Calculated properties

Calculations on solid Rh2(cod)2Cl2 (crystal of discrete molecules packed in P21/c, 4 f.u. in the primitive cell) with rev-vdW-DF2 yield a mean r(Rh–Cl) of 2.408 angstrom, a mean r(Rh–C) of 2.108 angstrom, a closest approach of carbon and hydrogen atoms in different molecules of 2.43 angstrom, a closest approach of chlorine and hydrogen atoms in different molecules of 2.65 angstrom, a closest intermolecular H···H contact of 2.26 angstrom and a closest approach of rhodium and carbon atoms in different molecules of 3.71 angstrom.